ωB97M-V/SMD//B3LYP-D4 with no outer waters run on aqueous-phase [Ti(OH)(H2O)5]3+, octahedral coordination, spin singlet finished: WBI(Ti–OH) = 1.49, lowest Ti–O(H2O) WBI = 0.37, largest Ti–O(water) Wiberg bond index = 0.50